Relaxed structures from a DFT study of Cd on Ga's site at the Ga core of the 90° Shockley partial in GaAs (F-43m)

They can include metastable forms and reference structures, such as a clean host or a free molecule. Learned potentials proposed many of the starting structures, and made any amorphous part.

The defect in the dipole's cell (As288CdGa287, charge -1), relaxed in r2SCAN:
576
Lattice="19.6274 -19.6999 0.0151 21.968 19.6999 -0.0305 0 0 16.0337" pbc="T T T"
Ga 22.721 -15.998 0.009
As 15.682 -13.533 0.011
As 22.622 -13.54 0.006
Ga 18.004 -12.71 0.011
As 17.973 -10.251 0.009
As 10.985 -10.242 0.023
Ga 20.292 -9.434 0.006
As 20.33 -6.975 0.006
As 27.202 -6.987 -0.001
Ga 22.645 -6.151 0.002
Ga 29.506 -6.201 0.018
Ga 8.568 -6.09 0.023
Ga 15.71 -6.138 0.001
As 8.406 -3.666 0.033
As 15.846 -3.685 -0.003
As 22.772 -3.69 0.001
As 29.563 -3.742 0.012
Ga 3.8 -2.867 0.017
Ga 18.195 -2.875 0
Ga 25.088 -2.86 -0.007
As 18.533 -0.429 0
Ga 1.104 0.413 0.021
Ga 7.875 0.453 0.047
As 35.444 2.829 0.004
As 21.138 2.867 -0.005
Ga 16.629 3.738 -0.003
Ga 23.466 3.705 -0.007
Ga 37.758 3.711 -0.012
As 30.603 6.112 0.032
As 16.707 6.177 0.004
As 23.576 6.158 -0.003
Ga 18.998 6.985 -0.003
Ga 25.904 6.973 0.002
Ga 32.94 6.971 0.001
As 12.132 9.409 -0.014
As 19.02 9.433 0.002
As 25.937 9.429 0
Ga 14.427 10.202 0.025
Ga 21.316 10.262 -0.006
Ga 28.26 10.255 0.012
As 21.276 12.717 -0.009
As 28.233 12.708 -0.003
Ga 16.685 13.462 -0.009
Ga 23.579 13.543 -0.011
As 23.461 15.998 -0.02
Ga 18.845 16.798 -0.02
As 3.441 -0.414 0.074
Ga 30.586 3.628 0.086
As 14.402 12.642 0.068
Ga 31.872 -3.015 0.215
Ga 13.864 0.583 0.26
As 32.428 -0.625 0.724
Ga 11.595 0.615 1.262
As 34.721 -0.615 1.742
As 28.791 -0.471 1.949
Ga 24.326 0.429 1.932
As 10.969 2.944 1.895
Ga 8.702 7.012 1.942
As 16.981 -16.818 2.012
Ga 19.287 -15.987 2.015
As 19.171 -13.535 2.012
As 26.039 -13.492 1.991
Ga 14.476 -12.742 2.016
Ga 21.478 -12.716 2.009
As 14.471 -10.265 2.011
As 21.442 -10.26 2.007
As 28.305 -10.256 1.987
Ga 30.614 -9.51 2
Ga 9.822 -9.366 2.03
Ga 16.805 -9.433 2.016
Ga 23.742 -9.431 2.006
As 30.606 -7.082 2.007
As 16.849 -6.967 2.02
As 23.772 -6.978 2.005
As 9.843 -6.878 2.012
Ga 19.183 -6.153 2.013
Ga 26.076 -6.172 2
Ga 12.222 -6.065 1.982
As 4.987 -3.669 2.045
As 19.318 -3.693 2.017
As 26.171 -3.714 1.997
As 12.355 -3.628 1.952
Ga 35.104 -3.035 2.008
Ga 21.649 -2.858 2.001
Ga 28.472 -2.929 2.012
Ga 14.724 -2.845 2.02
As 21.974 -0.409 1.984
Ga 17.487 0.401 2.03
Ga 39.27 0.43 1.972
As 4.231 2.871 1.999
As 17.711 2.861 2.002
As 24.636 2.875 1.987
Ga 34.155 3.581 2.009
Ga 20.012 3.693 2.002
Ga 27.007 3.675 1.998
Ga 6.48 3.77 1.964
Ga 13.212 3.815 1.962
As 20.123 6.149 2.002
As 27.088 6.143 2
As 34.102 6.079 1.995
As 13.271 6.235 1.997
Ga 15.572 6.981 2.007
Ga 22.43 6.985 2.002
Ga 29.437 6.954 2.042
As 15.58 9.417 2.024
As 22.467 9.442 2.002
As 29.466 9.438 2.015
Ga 17.868 10.238 2.007
Ga 24.781 10.271 2.002
As 17.828 12.686 2.007
As 24.754 12.73 1.998
Ga 20.113 13.522 1.997
Ga 27.074 13.571 2.001
As 19.997 15.975 1.985
Ga 22.277 16.814 1.983
As 21.953 19.272 1.985
Ga 32.89 -6.304 2.114
Ga 7.307 -2.804 2.053
As 15.204 -0.418 2.057
Ga 4.644 0.419 2.067
As 31.707 2.776 2.138
As 32.854 -3.872 2.238
As 7.015 -0.338 2.188
Ga 31.034 0.402 2.453
As 11.743 -0.365 3.607
Ga 11.238 -2.768 3.923
As 38.071 -0.431 3.914
Ga 27.646 0.409 3.903
Ga 35.69 0.417 3.88
Ga 9.856 3.804 3.918
As 9.842 6.236 3.94
As 20.436 -16.826 4.018
Ga 22.73 -15.997 4.02
As 15.678 -13.546 4.016
As 22.618 -13.546 4.014
Ga 18.002 -12.721 4.015
Ga 24.907 -12.716 4.01
As 10.984 -10.257 4.027
As 17.976 -10.263 4.014
As 24.865 -10.271 4.008
Ga 27.16 -9.477 3.996
Ga 13.318 -9.406 4.021
Ga 20.294 -9.442 4.011
As 20.335 -6.985 4.01
As 27.16 -7.043 4.004
As 13.348 -6.934 4.009
Ga 29.468 -6.334 4.01
Ga 22.645 -6.152 4.007
Ga 15.697 -6.119 4.031
Ga 8.683 -5.988 4.021
As 29.463 -3.918 3.999
As 36.232 -3.77 4.032
As 22.769 -3.696 4.002
As 8.707 -3.484 4.017
Ga 3.761 -2.882 4.029
Ga 18.191 -2.856 4.032
Ga 25.079 -2.872 3.997
As 3.433 -0.424 4.019
As 25.349 -0.419 3.973
Ga 1.121 0.419 3.997
Ga 14.038 0.385 4.035
Ga 20.87 0.42 4.022
As 28.148 2.832 4.025
As 14.281 2.862 3.952
As 21.153 2.871 4.002
As 35.414 2.859 3.997
As 7.572 3 3.983
Ga 16.574 3.675 3.999
Ga 23.483 3.705 3.995
Ga 37.755 3.698 3.978
As 16.677 6.133 4.01
As 23.594 6.166 4
Ga 12.135 7.011 3.999
Ga 18.975 6.956 4.005
Ga 25.925 6.992 4.002
Ga 32.941 6.953 4.009
As 12.127 9.44 4.008
As 19.007 9.41 4.007
As 25.97 9.461 4.001
Ga 14.436 10.19 4.037
Ga 21.303 10.248 4.006
Ga 28.303 10.31 4.009
As 21.266 12.703 4.002
As 28.31 12.792 3.998
Ga 16.685 13.479 4.019
Ga 23.567 13.53 3.999
As 23.435 15.983 3.996
Ga 18.846 16.817 3.982
As 15.83 -3.655 4.058
As 18.526 -0.409 4.074
Ga 30.568 3.617 4.133
As 30.596 6.102 4.074
As 14.42 12.62 4.078
Ga 31.67 -3.042 4.242
Ga 8.058 0.603 4.273
As 31.156 -0.637 4.769
Ga 10.302 0.587 5.311
As 28.853 -0.619 5.761
As 34.774 -0.48 5.928
Ga 39.246 0.416 5.929
As 10.934 2.915 5.898
As 16.958 -16.829 6.016
Ga 19.272 -16 6.02
As 19.162 -13.545 6.021
As 26.042 -13.505 6.023
Ga 14.515 -12.711 6.025
Ga 21.47 -12.726 6.019
As 14.496 -10.251 6.017
As 21.435 -10.27 6.017
As 28.306 -10.259 6.001
Ga 30.608 -9.487 6.028
Ga 9.823 -9.383 6.031
Ga 16.825 -9.431 6.019
Ga 23.734 -9.441 6.009
As 30.603 -7.056 6.038
As 16.87 -6.974 6.017
As 23.76 -6.991 6.012
As 9.832 -6.894 6.029
Ga 19.2 -6.156 6.017
Ga 26.063 -6.2 6.009
Ga 12.186 -6.053 6.012
As 26.134 -3.754 6.009
As 5 -3.696 6.016
As 19.344 -3.701 6.018
As 12.239 -3.566 6.028
Ga 28.43 -3.024 5.984
Ga 21.67 -2.863 6.014
Ga 35.075 -2.944 6.018
Ga 7.318 -2.816 6.004
As 21.991 -0.415 6.017
Ga 24.307 0.442 5.998
As 4.233 2.874 6.011
As 17.692 2.86 6.01
As 24.62 2.886 6.008
Ga 13.225 3.702 5.965
Ga 20.008 3.684 6.003
Ga 26.975 3.704 6.002
Ga 34.233 3.694 6.039
Ga 6.499 3.752 6.014
As 20.12 6.145 6.009
As 13.252 6.155 5.988
As 27.078 6.164 6.014
As 34.155 6.155 6.012
Ga 8.706 7.001 5.961
Ga 15.549 6.951 6.016
Ga 22.431 6.976 6.004
Ga 29.422 6.982 6.05
As 15.571 9.395 6.038
As 22.468 9.434 6.007
As 29.459 9.457 6.023
Ga 17.864 10.216 6.012
Ga 24.783 10.26 6.005
As 17.835 12.663 6.011
As 24.751 12.718 6.001
Ga 20.112 13.526 6.004
Ga 27.07 13.551 5.997
As 19.995 15.984 5.993
Ga 22.277 16.823 5.996
As 21.967 19.283 5.966
Ga 32.897 -6.293 6.092
Ga 14.653 -2.787 6.061
As 6.748 -0.404 6.089
Ga 4.468 0.409 6.053
Ga 17.319 0.413 6.068
As 32.864 -3.858 6.172
As 14.925 -0.334 6.191
As 31.907 2.827 6.153
Ga 32.549 0.445 6.46
As 10.199 -0.388 7.632
Ga 10.823 -2.776 7.919
As 25.511 -0.417 7.938
Ga 27.901 0.423 7.897
Ga 35.926 0.392 7.884
Ga 9.871 3.763 7.92
As 20.43 -16.828 8.026
Ga 22.723 -16 8.025
As 15.686 -13.543 8.029
As 22.623 -13.541 8.022
Ga 18.006 -12.716 8.028
Ga 24.904 -12.678 8.013
As 17.979 -10.258 8.026
As 10.984 -10.246 8.041
As 24.878 -10.234 8.014
Ga 13.322 -9.417 8.017
Ga 20.296 -9.438 8.022
Ga 27.181 -9.433 8.002
As 20.338 -6.98 8.023
As 27.202 -6.986 8.014
As 13.363 -6.946 7.995
Ga 22.651 -6.151 8.019
Ga 29.505 -6.201 8.034
Ga 8.604 -6.109 8.038
Ga 15.713 -6.143 8.019
As 36.219 -3.797 8.005
As 8.505 -3.654 8.039
As 15.848 -3.687 8.014
As 22.784 -3.691 8.017
As 29.563 -3.742 8.029
Ga 3.815 -2.867 8.034
Ga 18.204 -2.871 8.017
Ga 25.097 -2.86 8.009
As 18.534 -0.425 8.015
As 38.219 -0.438 7.966
Ga 1.103 0.412 8.038
Ga 20.853 0.421 8
As 35.443 2.827 8.021
As 7.625 2.876 7.997
As 21.141 2.871 8.012
As 28.186 2.862 7.983
As 14.353 2.993 8.005
Ga 16.635 3.743 8.015
Ga 23.47 3.71 8.01
Ga 37.758 3.704 8.005
As 30.603 6.112 8.049
As 9.837 6.201 7.958
As 16.707 6.18 8.021
As 23.581 6.165 8.014
Ga 12.134 6.972 7.99
Ga 18.999 6.987 8.014
Ga 25.911 6.981 8.019
Ga 32.941 6.966 8.018
As 12.13 9.406 8.002
As 19.021 9.435 8.019
As 25.948 9.441 8.016
Ga 14.425 10.199 8.042
Ga 21.318 10.264 8.011
Ga 28.276 10.269 8.029
As 21.279 12.719 8.008
As 28.25 12.732 8.014
Ga 16.683 13.461 8.008
Ga 23.583 13.544 8.006
As 23.472 15.999 7.997
Ga 18.839 16.797 7.998
As 3.442 -0.417 8.093
Ga 7.905 0.391 8.07
Ga 30.586 3.627 8.103
As 14.4 12.64 8.085
Ga 31.871 -3.015 8.232
Ga 13.881 0.608 8.286
As 32.427 -0.626 8.741
Ga 11.638 0.598 9.332
As 34.719 -0.616 9.76
As 12.252 -3.565 9.857
Ga 24.329 0.43 9.948
As 10.964 2.929 9.909
As 16.981 -16.82 10.029
Ga 19.287 -15.988 10.031
As 19.172 -13.537 10.029
As 26.041 -13.502 10
Ga 14.478 -12.751 10.03
Ga 21.478 -12.717 10.025
As 14.477 -10.276 10.021
As 21.444 -10.262 10.024
As 28.302 -10.252 10
Ga 30.613 -9.511 10.016
Ga 16.81 -9.439 10.029
Ga 23.743 -9.431 10.021
As 30.605 -7.082 10.024
As 16.855 -6.973 10.032
As 23.775 -6.979 10.022
As 9.834 -6.888 10.041
Ga 19.189 -6.156 10.026
Ga 26.077 -6.171 10.017
Ga 12.19 -6.048 9.964
As 5.027 -3.665 10.049
As 19.334 -3.696 10.024
As 26.174 -3.714 10.016
Ga 35.102 -3.035 10.025
Ga 21.661 -2.857 10.013
Ga 28.474 -2.929 10.03
Ga 14.697 -2.815 9.996
As 28.791 -0.472 9.966
As 21.977 -0.408 9.999
Ga 17.498 0.405 10.048
Ga 39.268 0.428 9.988
As 4.235 2.87 10.014
As 17.714 2.865 10.019
As 24.637 2.877 10.003
Ga 34.155 3.579 10.026
Ga 20.015 3.696 10.019
Ga 27.008 3.676 10.014
Ga 6.489 3.756 9.973
Ga 13.208 3.811 9.986
As 27.089 6.145 10.018
As 34.102 6.078 10.014
As 13.266 6.232 10.016
As 20.126 6.152 10.019
Ga 8.698 7.017 9.953
Ga 15.57 6.978 10.026
Ga 22.433 6.988 10.019
As 15.578 9.415 10.041
As 22.471 9.446 10.018
As 29.466 9.44 10.034
Ga 17.866 10.236 10.024
Ga 24.787 10.275 10.02
As 17.828 12.685 10.023
As 24.762 12.735 10.014
Ga 20.112 13.521 10.013
Ga 27.084 13.575 10.024
As 19.995 15.975 9.999
Ga 22.275 16.813 9.995
As 21.95 19.27 10
Ga 9.823 -9.377 10.051
Ga 32.889 -6.304 10.131
Ga 7.359 -2.793 10.1
As 15.208 -0.402 10.078
Ga 4.646 0.419 10.08
Ga 29.437 6.954 10.059
As 7.028 -0.337 10.218
As 31.707 2.776 10.155
As 32.852 -3.873 10.256
Ga 31.034 0.402 10.47
As 11.74 -0.357 11.667
Ga 11.239 -2.766 11.935
As 38.071 -0.431 11.931
Ga 27.646 0.41 11.92
Ga 35.691 0.417 11.897
Ga 9.847 3.82 11.927
As 9.838 6.249 11.95
As 20.436 -16.826 12.033
Ga 22.729 -15.996 12.035
As 15.679 -13.546 12.033
As 22.618 -13.545 12.029
Ga 18.003 -12.72 12.031
Ga 24.907 -12.716 12.018
As 10.985 -10.255 12.048
As 17.976 -10.263 12.03
As 24.865 -10.27 12.022
Ga 27.16 -9.477 12.013
Ga 13.317 -9.4 12.013
Ga 20.294 -9.442 12.027
As 20.335 -6.985 12.027
As 27.16 -7.042 12.022
As 13.345 -6.925 11.987
Ga 29.468 -6.334 12.028
Ga 22.645 -6.152 12.023
Ga 15.695 -6.116 12.031
As 29.463 -3.918 12.018
As 36.232 -3.769 12.048
As 15.831 -3.653 12.024
As 22.769 -3.696 12.019
Ga 3.767 -2.88 12.033
Ga 18.192 -2.856 12.02
Ga 25.08 -2.873 12.015
As 3.431 -0.423 12.029
As 25.349 -0.419 11.99
Ga 1.121 0.419 12.008
Ga 20.874 0.42 12.037
As 28.148 2.833 12.042
As 14.282 2.863 11.973
As 21.154 2.872 12.019
As 35.414 2.859 12.014
As 7.565 3.01 12.003
Ga 16.575 3.676 12.018
Ga 23.484 3.705 12.012
Ga 37.755 3.698 11.996
As 16.678 6.133 12.028
As 23.595 6.166 12.017
Ga 12.134 7.014 12.018
Ga 18.975 6.957 12.022
Ga 25.925 6.993 12.02
Ga 32.941 6.955 12.027
As 12.127 9.443 12.025
As 19.007 9.41 12.023
As 25.971 9.462 12.019
Ga 21.304 10.248 12.022
Ga 28.303 10.312 12.032
As 21.267 12.704 12.016
As 28.311 12.793 12.023
Ga 16.685 13.48 12.035
Ga 23.569 13.531 12.014
As 23.439 15.984 12
Ga 18.846 16.817 11.997
Ga 8.684 -5.984 12.059
As 8.711 -3.482 12.073
As 18.531 -0.409 12.089
Ga 14.044 0.385 12.067
Ga 30.569 3.618 12.15
As 30.597 6.103 12.091
Ga 14.436 10.191 12.054
As 14.42 12.621 12.095
Ga 31.67 -3.042 12.26
Ga 8.069 0.617 12.301
As 31.155 -0.637 12.787
Ga 10.296 0.634 13.364
As 28.853 -0.619 13.779
As 12.332 -3.602 13.949
As 34.775 -0.479 13.945
Ga 39.249 0.418 13.945
As 10.934 2.959 13.902
As 16.958 -16.827 14.033
Ga 19.272 -15.999 14.037
As 19.162 -13.543 14.039
As 26.038 -13.489 14.036
Ga 14.513 -12.701 14.037
Ga 21.471 -12.724 14.036
As 21.433 -10.268 14.035
As 28.307 -10.256 14.017
As 14.49 -10.238 14.023
Ga 30.609 -9.485 14.046
Ga 16.821 -9.424 14.032
Ga 23.733 -9.441 14.026
As 16.863 -6.967 14.027
As 23.758 -6.992 14.029
Ga 19.193 -6.152 14.029
Ga 26.062 -6.201 14.027
Ga 12.212 -6.047 14.001
As 26.131 -3.754 14.028
As 4.971 -3.696 14.023
As 19.33 -3.697 14.025
Ga 28.428 -3.024 14.002
Ga 21.659 -2.864 14.026
Ga 35.077 -2.943 14.035
Ga 14.679 -2.813 14.036
As 21.99 -0.416 14.034
Ga 24.305 0.44 14.014
As 4.227 2.877 14.027
As 17.693 2.857 14.026
As 24.619 2.885 14.025
Ga 13.229 3.714 13.985
Ga 20.007 3.683 14.02
Ga 26.975 3.704 14.018
Ga 6.485 3.773 14.027
As 20.119 6.143 14.025
As 13.257 6.164 14.006
As 27.078 6.164 14.031
As 34.156 6.157 14.03
Ga 8.706 7.005 13.978
Ga 15.553 6.957 14.033
Ga 22.429 6.974 14.021
As 22.464 9.432 14.023
As 29.461 9.458 14.043
Ga 17.866 10.219 14.028
Ga 24.779 10.257 14.023
As 17.836 12.665 14.027
As 24.746 12.715 14.017
Ga 20.113 13.528 14.019
Ga 27.063 13.551 14.02
As 19.999 15.986 14.006
Ga 22.281 16.824 14.007
As 21.97 19.284 13.981
Ga 9.822 -9.366 14.052
As 30.603 -7.054 14.055
As 9.841 -6.878 14.059
Ga 32.898 -6.292 14.109
Ga 7.279 -2.816 14.057
As 6.737 -0.394 14.103
Ga 4.465 0.411 14.063
Ga 17.32 0.409 14.085
Ga 34.234 3.696 14.056
Ga 29.422 6.983 14.066
As 15.573 9.4 14.054
As 32.866 -3.857 14.19
As 14.938 -0.353 14.207
As 31.908 2.828 14.17
Ga 32.55 0.446 14.477
As 10.114 -0.302 15.636
Ga 27.899 0.422 15.915
Ga 35.928 0.393 15.901
Ga 9.866 3.77 15.937
As 20.428 -16.828 16.043
Ga 24.903 -12.675 16.032
As 24.877 -10.231 16.033
Ga 13.322 -9.407 16.032
Ga 27.182 -9.435 16.021
As 13.363 -6.943 16.009
As 36.224 -3.795 16.022
Cd 10.873 -2.787 15.97
As 25.508 -0.418 15.955
As 38.222 -0.437 15.983
Ga 20.849 0.418 16.017
As 7.604 2.92 16.014
As 28.185 2.861 16
As 14.351 2.977 16.02
As 9.837 6.207 15.976
Ga 12.135 6.977 16.007
